DFT results

Crystal & Case & Functional & Result \\
\hline
the product complex of the gas-phase ligand exchange Ru(Me-amd)2(CO)2 + SiH(CH3)3 → RuH(Me-amd)(CO)2 + Si(CH3)3(N(C(CH3)(NCH3))(CH3)) & singlet; Me-amd: N,N'-dimethylacetamidinate & ωB97X-D3(BJ) & relative entropy at 298 K and 1 bar (vs. separated reactants) -205.3 J/(mol K); sum of Hirshfeld charges on the atoms of the first reactant -0.04 e \\
product complex of the gas-phase abstraction Si(CH3)3(N(CH3)2) + F → Si(CH2)(CH3)2(N(CH3)2) + HF & doublet & ωB97X-D3(BJ) & relative entropy at 298 K and 1 bar (vs. separated reactants) -111.0 J/(mol K); sum of Hirshfeld charges on the atoms of the first reactant 0.30 e; spin density summed over the first reactant's atoms 1.00 \\
intermediate of the gas-phase ligand exchange MgCp2 + AlH3 → MgHCp + AlH2Cp & singlet, with both the old and the new bonds & ωB97X-D3(BJ) & relative entropy at 298 K and 1 bar (vs. separated reactants) -134.8 J/(mol K); d(Mg–Al) of the additional bond between the reactants 3.12 Å; Mg-Al Mayer bond order (extra bond between the reactants) 0.19; sum of Hirshfeld charges on the atoms of the first reactant 0.19 e \\
the product complex of the gas-phase ligand exchange WBr5 + AlCl3 → WBr4Cl + AlBrCl2 & doublet & ωB97X-D3(BJ) & relative entropy at 298 K and 1 bar (vs. separated reactants) -175.8 J/(mol K); d(Br–Al) of the additional bond between the reactants 2.38 Å; Br-Al Mayer bond order (extra bond between the reactants) 0.75; sum of Hirshfeld charges on the atoms of the first reactant 0.16 e; spin density summed over the first reactant's atoms 1.00 \\
reactant complex of the gas-phase oxidative addition MoHCp(CO)2 + Si2H6 → MoH(SiH3)2Cp(CO)2 & singlet & ωB97X-D3(BJ) & relative entropy at 298 K and 1 bar (vs. separated reactants) -169.7 J/(mol K); d(Mo–H) of the additional bond between the reactants 1.72 Å; Mo-H Mayer bond order (extra bond between the reactants) 0.53; d(C–H) of the additional bond between the reactants 1.91 Å; C-H Mayer bond order (extra bond between the reactants) 0.14; d(H–Si) of the additional bond between the reactants 1.91 Å \\
the reactant complex of the gas-phase ligand exchange AlH2Cl + BH3 → AlH3 + BH2Cl & singlet & ωB97X-D3(BJ) & relative entropy at 298 K and 1 bar (vs. separated reactants) -136.5 J/(mol K); d(Al–B) of the additional bond between the reactants 2.14 Å; Al-B Mayer bond order (extra bond between the reactants) 0.40; d(H–B) of the additional bond between the reactants 1.29 Å; H-B Mayer bond order (extra bond between the reactants) 0.52; sum of Hirshfeld charges on the atoms of the first reactant 0.17 e \\